formula  system  theory  remark  C_Q(¹¹⁵In) [MHz]
amorphous InGaZnO4 (cooled at 3 K/ps)  In atom (bonded to 4 O and 1 H; to 5 O without the defect; 1.91 Å from the defect) at an O vacancy holding two H (charge 0; as two H on metals; the missing O was bonded to 2 In, 1 Ga and 1 Zn; nearest metals Ga at 1.7 Å, Zn at 2.0 Å, In at 2.2 Å, In at 2.6 Å and Zn at 3.3 Å)  HSE06 on r2SCAN geometries  such values missed their lab check, which had only other elements; a learned potential made the glass  387